Simulation summary

| Formula | Symmetry | Case | experiment | Method | Remark | Ionization energy [eV] |
|---|---|---|---|---|---|---|
| Sb2Se2Te | #160 | two-dimensional crystal, 1L nanosheet | - | LDA | doubtful | 5.78 |
| GST124 | #160 | two-dimensional crystal, 1L nanosheet | - | LDA | doubtful | 4.79 |
| SnZrF6 | #13 | two-dimensional crystal, 1L nanosheet | - | PBE0@PBE | - | 8.13 |
| In2GaAlN4 | P3m1 | (11-20) surface, 8.4 Å film | - | TPSS | - | 5.27 |
| In3Al2GaSe6 | - | sheet | - | revTPSS | doubtful | 6.02 |
| CdI2-type hafnium diselenide | - | two-dimensional crystal, 5L | - | r2SCAN | - | 5.78 |
| chalcopyrite copper gallium selenide | - | (110) surface plane, 4.0 Å thick film | - | MS2 | - | 5.62 |
| digallium pentatelluride | #87 | (100) surface plane, 11.8 Å thick film | - | r2SCAN | - | 5.64 |
| tellurium | - | (10-11) thin film, roughly 10 Å in thickness, outermost Te sites occupied by Se | - | PBEsol | - | 4.99 |
| hafnium oxysulfide | #198 | (001) surface plane, 5.6 Å thick film | - | LDA | - | 6.06 |
| 2H-aluminium phosphide | - | (10-10) surface plane, 13.4 Å thick film | - | r2SCAN | - | 5.96 |
| ordered Cd0.5Hg0.5S | #31 | (100) surface plane, 4.2 Å thick film | - | HSE06@PBE | - | 6.52 |
| zinc blende aluminum nitride | - | (110) surface plane, 4.6 Å thick film | AlN (P63mc): ionisation energy = 9.5 eV (air-exposed epitaxial film, unchanged after sputter and anneal, synchrotron ARUPS) | HSE06@PBE | - | 6.09 |
| ordered Cd0.5Zn0.5Te | #160 | (11-20) surface plane, 9.0 Å thick film | - | PBEsol+D3(BJ) | - | 5.34 |
| Cd5S2Se2Te | #119 | (100) surface plane, 6.5 Å thick film | - | PBEsol | - | 5.32 |
| K4IrO4 | I4/m | (100) surface, 7.8 Å film | - | PW91 | - | 1.26 |